Simulation summary

| crystal | space group | system | lab value | method | remark | result |
|---|---|---|---|---|---|---|
| zinc-blende GaN | F-43m | (110) surface, 6.4 Å film | bulk GaN (zinc blende, F-43m): band gap = 3.28 eV (direct) | PBE0@PBE | - | computed lowest direct band-gap energy E_dir 3.429 eV |
| cubic CdO | #225 | (110) surface, 10.1 Å film | CdO (Fm-3m): mean surface energy = 0.5 J/m² (rough surface enthalpy from heat of dissolution of powder, heat of solution calorimetry) | LDA (VWN) | doubtful: it includes the strain energy of another functional's geometry | specific surface energy 1.51 J/m² |
| Cu2S | I41/amd | - | - | DFT (LDA) | - | DOS within ~0.4 eV of EF 0.081 states/eV per atom |
| monoclinic Al₃GaAs₃Sb | #8 | (010) surface, 4.1 Å film | - | PBE+D3(BJ) | doubtful: it includes the strain energy of another functional's geometry | specific surface energy 0.75 J/m² |
| BiSb₃Te₆ | - | neutral Sb on the Te site (site 5 of 6) in a sheet, 20-atom cell | - | AM05 | doubtful | electron work function 4.75 eV |
| 6H-SiC | #186 | neutral missing C atom (site 2 of 3), 48-atom cell, C-rich | - | DFT (PBEsol) | - | E_f 3.98 eV |
| LiAlO2 | P41212 | Na substituting for Li, 1 in 8 | - | DFT (PBE) | doubtful: it includes the strain energy of another functional's geometry | energy of substitution 1.02 eV |
| tetragonal BiPd₂SrP | #107 | - | - | MACE-MPA-0 (machine-learned potential) | - | enthalpy of formation -0.67 eV/atom |